Computed values

formula	space group	system	functional	remark	result
Al₂CS	I4̄2d	(110) slab, 8.9 Å film	HSE	-	⟨dNN⟩ 1.997 Å; vertical distance between the film's topmost and bottommost nuclei 7.364 Å; shortest interatomic distance d_min 1.831 Å
SrAg₂Zn	R3m	(112̄0) slab, 6.8 Å film	r2SCAN+rVV10	doubtful: the cells may differ in a second way, such as a distortion that only some of them made, so their differences needn't come from the stated change	density of states N(E) averaged over approximately EF ± 0.2 eV 0.480 states/eV per atom
GaTaO4	Cmmm	F substituting for O (next to 1 Ga and 2 Ta), 1 in 16	HSE	-	energy of substitution 0.29 eV
B-Ta2O5	C2/c	(001) surface, 13.4 Å film	LAK	-	ionisation energy 8.81 eV
Te₂SeO₇	Pmn2₁	-	PBEsol+D3	-	directionally averaged hole effective mass (harmonic mean) 1.499 m_e
Cd₃HgZn₂Te₆	P3m1	-	r²SCAN	-	ΔEf -0.48 eV atom⁻¹
MgBe₂Se₃	Cc	-	HSE	-	calculated widest DOS gap near the Fermi level EF 3.531 eV; calculated energy gap between occupied and unoccupied states 3.531 eV
Ti₃VAl₂C₂	P3̄m1	B atom occupying a C lattice site (site 2 of 3), 25% B	DFT-LDA	-	density of states N(E) averaged over approximately EF ± 0.4 eV 0.482 states/eV per atom